Simulation summary

Compound, Symmetry, System, Theory, Remark, Formation enthalpy [eV]
Ga2AlP3, Cm, "neutral Ga vacancy (site 4 of 4), 36-atom cell, from the pure elements", SOGGA, doubtful: it includes the strain energy of another functional's geometry, 4.66
Zr2Ta2MoC5, C2/m, "neutral C interstitial, 30-atom cell, from the pure elements", SevenNet-0 (machine-learned potential), -, 2.76